Simulation summary

Within r²SCAN+rVV10, a polar o-phase (Pca21) HfO2 (100) film with 6 layers of metal ions and vacuum on both sides (polar axis [001], bare (1×2) slab, 2 In on Hf sites and 1 oxygen vacancy per 51 Å², dopants in the 2nd cation layer) (remark: this method missed its lab check; the doped film is only metastable with the dopants in the middle; includes a rearrangement of a face with the dopants in the middle) is found to have an In segregation energy relative to the film center, negative when favorable of -0.167 eV per In.